DFT results

BiSbTe₃, atomically thin sheet by PBEsol → a 4.290 Å, average nearest-neighbor distance 3.039 Å, out-of-plane distance between the outermost atoms 7.431 Å
LaYGa₂O₆ (No. 155), at 10 GPa by PBE → cell volume per atom 11 Å3/atom